When layered hexagonal (held flat) ZnO with Be on 8.33% of the cation sites (clamped to the wurtzite phase's (0001) plane at 0% biaxial strain, one quasi-random Zn44Be4O48 cell) is calculated with HSE06 on r²SCAN+rVV10 geometries (remark: not checked against measurements), the highest filled level relative to the wurtzite film's (aligned at the anions) is 0.19 eV and the lowest empty level relative to the wurtzite film's (aligned at the anions) is 0.38 eV.

We ran HSE06 on r²SCAN+rVV10 geometries on ZnO with 25% cation-site Ca doping in the layered-hexagonal (h-BN-type) phase, layers held planar (lattice-matched in plane to wurtzite (0001), biaxially strained by +1%, one SQS supercell (Zn36Ca12O48)) (remark: not checked against measurements) and found that its highest filled level relative to the wurtzite film's (aligned at the anions) is -0.01 eV and its lowest empty level relative to the wurtzite film's (aligned at the anions) is 0.30 eV.

When (Ca, Hf) co-doped layered hexagonal AlN with 8.33% Ca and 8.33% Hf on the cation sites, layers held flat (lattice-matched in plane to wurtzite (0001), biaxially strained by 0%, one SQS supercell (Al40Ca4Hf4N48)) is calculated with HSE06 on r²SCAN+rVV10 geometries (remark: not checked against measurements), the highest filled level relative to the wurtzite film's (aligned at the anions) is 0.87 eV and the lowest empty level relative to the wurtzite film's (aligned at the anions) is 0.09 eV.

We ran HSE06 on r²SCAN+rVV10 geometries on ZnO with 25% cation-site Be doping in the layered-hexagonal (h-BN-type) phase, layers held planar (lattice-matched in plane to wurtzite (0001), biaxially strained by -3%, one SQS supercell (Zn36Be12O48)) (remark: not checked against measurements) and found that its highest filled level relative to the wurtzite film's (aligned at the anions) is -0.08 eV and its lowest empty level relative to the wurtzite film's (aligned at the anions) is -0.33 eV.